D022-Ga3Ti; PW91; calculated bandgap energy: 0.00 eV [measured: band gap 0 eV (tetragonal, a metal, no gap)]
I2O5 (#14), biaxially strained by +3% in the (010) plane; SCAN; calculated bandgap energy: 3.06 eV
HfSnSi2O8 (#44), lattice fixed to that of SnGeSi2O8; DFT-PBE; calculated bandgap energy: 3.59 eV
CrMo2WN4 (#164); DFT (LDA); calculated bandgap energy: 0.00 eV
beta-Ga2O3 (C2/m), +2% uniaxial strain along [010]; DFT-PBEsol; calculated bandgap energy: 1.87 eV [measured: unstrained Ga2O3 (β, C2/m): band gap 4.85 eV (approximate)]
MoWTe4 (#6), biaxially strained by +3% in the (001) plane; DFT-PBE; calculated bandgap energy: 0.00 eV
rock-salt HfN (Fm-3m), -1.2% biaxial strain in the (001) plane; TPSS; calculated bandgap energy: 0.00 eV [measured: unstrained HfN (Fm-3m): band gap 0 eV (a metal, no gap)]
In2Ga2AsP3 (R3m); PBE+D3(BJ) (remark: doubtful: the gap is so narrow that the bands may be crossed or inverted); calculated bandgap energy: 0.13 eV